Computed values

According to r2SCAN, Y3RuSn3Ge2 (space group P-62m) (-1.5% uniaxial strain along [1-100]) has a D(E) averaged from about 0.2 eV below to about 0.2 eV above E_F of 0.478 states/eV per atom and an applied uniaxial stress (σ > 0 for tension) of 2.208 GPa.
At the PBEsol level, ZrW3CrN5 (space group R3m) (on the lattice of ZrNb3CrN5) (remark: doubtful) shows a D(E) averaged from about 0.2 eV below to about 0.2 eV above E_F of 0.352 states/eV per atom.